Calculated properties

r2SCAN predicts that Ag3GeS4 in I-42m, tetragonal has a modulus of the sulfur nuclear quadrupole coupling e²Qq/h of 19.8 MHz and a highest zero-field quadrupole resonance frequency of the S nuclei of 9.88 MHz.

r2SCAN gives Ca2Au3AlGe4 in P-4m2, tetragonal a modulus of the aluminum nuclear quadrupole coupling e²Qq/h of 5.81 MHz and a highest zero-field quadrupole resonance frequency of the Al nuclei of 1.74 MHz.

r2SCAN predicts that nickeline (NiAs) has a modulus of the arsenic nuclear quadrupole coupling e²Qq/h of 33.8 MHz and a highest zero-field quadrupole resonance frequency of the As nuclei of 16.9 MHz.

r2SCAN gives Ca3ScZr2As6 in C2/m, monoclinic a modulus of the zirconium nuclear quadrupole coupling e²Qq/h of 5.64 MHz and a highest zero-field quadrupole resonance frequency of the Zr nuclei of 1.69 MHz.

r2SCAN predicts that La3Ga5HfO14 in P321, trigonal has a modulus of the hafnium nuclear quadrupole coupling e²Qq/h of 1159 MHz and a highest zero-field quadrupole resonance frequency of the Hf nuclei of 248 MHz.

r2SCAN predicts that CaPdSi in P213, cubic has a modulus of the palladium nuclear quadrupole coupling e²Qq/h of 127 MHz, a highest zero-field quadrupole resonance frequency of the Pd nuclei of 38.2 MHz, an electric field gradient (EFG) Vzz at silicon nuclei of 3.03 ×10²¹ V/m² and an electric field gradient asymmetry η at the silicon nucleus of 0.00.

r2SCAN gives BaSr2In3 in P4/mmm, tetragonal a modulus of the strontium nuclear quadrupole coupling e²Qq/h of 3.22 MHz and a highest zero-field quadrupole resonance frequency of the Sr nuclei of 0.537 MHz.

r2SCAN+rVV10 gives SrZrCl6 in R-3, rhombohedral a modulus of the zirconium nuclear quadrupole coupling e²Qq/h of 0.731 MHz, a highest zero-field quadrupole resonance frequency of the Zr nuclei of 0.219 MHz, an electric field gradient (EFG) Vzz at chlorine nuclei of 6.71 ×10²¹ V/m², an electric field gradient asymmetry η at the chlorine nucleus of 0.28, a modulus of the chlorine nuclear quadrupole coupling e²Qq/h of 13.3 MHz and a highest zero-field quadrupole resonance frequency of the Cl nuclei of 6.71 MHz.

r2SCAN predicts that Y8PdCu2 in C2/m, monoclinic has a modulus of the copper nuclear quadrupole coupling e²Qq/h of 23.8 MHz and a highest zero-field quadrupole resonance frequency of the Cu nuclei of 13.3 MHz.

r2SCAN+rVV10 gives Rb2B2S7 in C2/c a modulus of the boron nuclear quadrupole coupling e²Qq/h of 0.222 MHz and a highest zero-field quadrupole resonance frequency of the B nuclei of 0.126 MHz.

r2SCAN gives La2Ni2Sb in P4/mbm, tetragonal a modulus of the nickel nuclear quadrupole coupling e²Qq/h of 29.2 MHz, a highest zero-field quadrupole resonance frequency of the Ni nuclei of 14.6 MHz, an electric field gradient (EFG) Vzz at antimony nuclei of -19.6 ×10²¹ V/m², an electric field gradient asymmetry η at the antimony nucleus of 0.00, a modulus of the antimony nuclear quadrupole coupling e²Qq/h of 257 MHz and a highest zero-field quadrupole resonance frequency of the Sb nuclei of 77.1 MHz.

r2SCAN+U gives SrCoO3 in P63/mmc a modulus of the cobalt nuclear quadrupole coupling e²Qq/h of 132 MHz, a highest zero-field quadrupole resonance frequency of the Co nuclei of 26.2 MHz, an electric field gradient (EFG) Vzz at oxygen nuclei of -12.3 ×10²¹ V/m², an electric field gradient asymmetry η at the oxygen nucleus of 0.21, a modulus of the oxygen nuclear quadrupole coupling e²Qq/h of 7.59 MHz and a highest zero-field quadrupole resonance frequency of the O nuclei of 2.26 MHz.